AgZnRhF6 (P-31c, trigonal)
functional: DFT (r2SCAN)
Fröhlich coupling constant α for electrons: 7.66
hole Fröhlich parameter α_h: 7.08
average ħω_LO: 34 meV